SnCl4 [P2/c] by SevenNet-l3i5+D3(BJ) (machine-learned potential) → volume 27.3 Å³/atom
Pb3SnSTe3 [P4/mmm], +1% biaxial strain in the (001) plane by PBEsol → energy relative to the unstrained cell 2.515 meV/atom, mean in-plane stress, positive in tension 1.292 GPa
WNbZr2C4 [C2/m], uniaxial strain ∥ [100]: -2.4% by PET-OMat-S (machine-learned potential) → volume 11.7 Å³/atom
Ni3CoSi4 [Pm], uniaxial strain ∥ [010]: +2% by PBE → lattice constant a 5.145 Å, lattice constant b 3.320 Å, lattice constant c 5.676 Å, density 5.950 g/cm³, mean distance to the nearest neighbour 2.278 Å, shortest distance from Co to its first shell of neighbours 2.263 Å